Calculated properties

RhTi2 in I4/mmm, ε_[001] = -1.5%, uniaxial by DFT (r2SCAN) -> mean transverse strain 0.445 %
IrO12Y6 in R-3, ε_[0001] = +1.5%, uniaxial by DFT (r2SCAN) -> mean transverse strain -0.401 %
ordered TaW0.8Mo0.2 in P4/mmm, ε_[110] = -1.5%, uniaxial by DFT (r2SCAN) -> mean transverse strain 0.581 %
ordered SnS0.2Se0.6Te0.2 in I4mm, ε_[001] = -2%, uniaxial by hybrid DFT (HSE06) -> mean transverse strain 0.118 %
Ag3Nb in P4/nmm, ε_[001] = -1.5%, uniaxial by DFT (r2SCAN) -> mean transverse strain 0.483 %
AsCd6Cs3P5Rb3 in P31m, ε_[1-100] = -0.75%, uniaxial by hybrid DFT (HSE06) -> mean transverse strain 0.189 %
ordered Mg0.6Hg0.4S0.2Te0.8 in R3m, ε_[1-100] = +2%, uniaxial by hybrid DFT (HSE06) -> mean transverse strain -0.644 %
Nb3Si5C8 in P3m1, -1.2% uniaxial strain along [1-100] by DFT (r2SCAN) -> mean transverse strain 0.261 %